First-principles data

* Ta<sub>8</sub>MoN<sub>9</sub> (space group R3m), element: N: r²SCAN, initial state alone mean initial-state estimate of the N 1s binding energy 398.24 eV, range of the initial-state estimates of N 1s over the sites 0.12 eV